| Crystal | Space group | Case | Theory | Remark | Formation energy [eV/atom] |
|---|---|---|---|---|---|
| Nb₂Ta₂AsP₃ | C2 | - | PET-OMAD-S (machine-learned potential) | - | -0.96 |
| lanthanum scandium gallium oxide (LaSc₂GaO₆) | R3 | - | MACE-MPA-0 (machine-learned potential) | - | -3.20 |
| niobium vanadium silicide (NbV₂Si₆) | C222 | - | AM05 | doubtful: it includes the strain energy of another functional's geometry | -0.64 |
| ordered AlAs₀.₇₅P₀.₂₅ | P-43m | - | r²SCAN | - | -0.66 |
| intermetallic InBi | P4/nmm | - | GGA-PBE | - | 0.00 |
| intermetallic AgIn | P3m1 | - | PET-MAD-S 1.6 (machine-learned potential) | - | 0.05 |
| BiSbSeTe₂ | R3m | - | PET-MAD-S 1.6+D3(BJ) (machine-learned potential) | - | -0.29 |
| In₃PAsSb | Cm | - | GGA-PBEsol | - | -0.13 |
| Al4As3PO16 | I-4 | - | GGA-PBE | doubtful: it includes the strain energy of another functional's geometry | -2.16 |
| magnesium lead oxide (MgPbO₂) | P4/nmm | - | GGA-PBEsol | - | -1.76 |
| ordered W₀.₂₅Mo₀.₇₅N | P-3m1 | - | GGA-PBE | doubtful: it includes the strain energy of another functional's geometry | -0.38 |
| Hf2ZrNbTi4Si8 | Pmm2 | - | PET-OMat-S (machine-learned potential) | - | -0.48 |
| Bi2Sb4Se6Te3 | C2/m | - | PBE+D3(BJ) | - | -0.24 |
| intermetallic LiCuPb | P6₃/mmc | - | PET-OMAD-S (machine-learned potential) | - | -0.10 |
| Pt₂Sn₂S₄TeSe₃ | - | 2D sheet | GGA-PBEsol | - | -0.35 |
| PtZrS₂Te₂ | Pm | - | rev-vdW-DF2 | - | -0.79 |